Calculated properties

an O vacancy near the interface of amorphous HfO2 on amorphous InGaZnO4, 0.1 Å into the amorphous InGaZnO4 from interface 2, total charge 0, reaction: the O vacancy + H2 → 2 H on its cations by r2SCAN meta-GGA (remark: one path at one site in one model; only H's modes are counted, with one too many at the saddle; not checked against measurements) -> change in forward barrier height due to zero-point energy, for hydrogen -0.060 eV, zero-point correction to the forward migration or reaction barrier for ²H -0.043 eV, zero-point shift of the backward barrier, protium -0.030 eV, zero-point correction to the reverse barrier with deuterium -0.021 eV, ΔZPE of reaction for H -0.030 eV, ΔE_ZPE (reaction, D) -0.021 eV
amorphous indium-gallium oxide (3:1 In:Ga), O atom (neighbours Ga at 1.83 Å (which has 4 O), In at 2.12 Å (5 O), In at 2.14 Å (6 O); 3.62 Å from the defect) at an O vacancy (charge 0; the missing O was bonded to 2 In and 1 Ga; nearest metals Ga at 1.6 Å, In at 2.0 Å, In at 2.6 Å, In at 2.9 Å and In at 3.7 Å) by HSE06 ΔSCF on r2SCAN geometries (remark: not checked against measurements; a learned potential made the glass) -> O 1s core-level binding energy shift relative to the O average in the defect-free film -0.06 eV
polar orthorhombic (Pca21) HfO2 with Y on 6.25% of the cation sites, Si on 3.12% of the cation sites and compensating vacancies on 1.56% of the O sites, stress-free, one quasi-random Hf29Y2SiO63 cell by r2SCAN meta-GGA (remark: not checked against measurements) -> bulk modulus (Voigt–Reuss–Hill average) 203 GPa, polycrystalline shear modulus in the Hill approximation 100 GPa
unmodified AlN (10-10) surface, ordered monolayer of the thiol C12H26S (R-SH → RS* + H*, R = dodecyl, H* on a surface anion), coverage 3.24 molecules nm⁻², 1 per surface cell by rev-vdW-DF2 (remark: not checked against measurements) -> ΔE_rxn per molecule (vs uncoated surface + gas, negative if favourable) -3.95 eV, reaction energy per unit area relative to the uncoated surface and gas-phase molecules (negative = favorable) -12.8 eV/nm²
an isolated pair of neutral Li and Mg atoms, lowest electronic state found, classical scattering by the repulsive part of the potential, by centre-of-mass energy by scalar-relativistic PBE0 (remark: not checked against measurements) -> cross section for momentum transfer at an energy of 100 eV 1.31 Å², cross section for momentum transfer at an energy of 300 eV 0.592 Å², cross section for momentum transfer at an energy of 1000 eV 0.184 Å², cross section for momentum transfer at an energy of 3000 eV 0.0557 Å²
a (001) superlattice of rutile TiO2 and SnO2, 1 and 1 cation planes in turn, stress-free, space group Cmm2 by r2SCAN+rVV10 (remark: not checked against measurements) -> average Sn bond length 2.051 Å, shortest Sn bond length 2.040 Å, effective co-ordination number of tin 6, largest deviation of Sn from its ideal lattice site 0.00 Å, average Ti bond length 1.957 Å, shortest Ti bond length 1.893 Å
Br-atom loss on electron ionization of gaseous NHBr2 (products: NHBr⁺ + Br + 2 e⁻) by PBE0-D3(BJ)//ωB97X-D3(BJ) (remark: not checked against measurements; a ground state's spin is unsure) -> thermodynamic energy threshold E_thr at 0 K 11.70 eV
O-covered Mo(110) (0.50 ML, threefold sites, 2×1), F atom (bonded to Hf; one of 2 alike) of intact adsorbed HfF4, adsorbate coverage of 0.89 per nm² by r2SCAN ΔSCF on r2SCAN+rVV10 geometries (remark: not checked against measurements) -> ΔEB(F 1s) relative to Hf-bonded F in HfF4 gas with the surface's pre-adsorption work function added -2.60 eV, F 1s initial-state shift vs. Hf-bound F in HfF4(g), adsorbate-free surface work function added -0.81 eV, core-hole screening part of the F 1s CLS relative to F bonded to Hf in an isolated HfF4 molecule, with the pre-adsorption surface work function added to the binding energy -1.79 eV